CeMo₂O₈ (#164) by r²SCAN+rVV10 → shear elastic modulus 22 GPa, modulus of elasticity in tension 57 GPa
CdGaAsS (#160) by HSE06 → net magnetization 0.00 μB per atom